Computed values

## DyNiGe<sub>2</sub> in Cmcm
r2SCAN meta-GGA results
density: 8.72 g/cm³
energy above competing phases: -16 meV/atom
states at Fermi level: 0.38 per eV per atom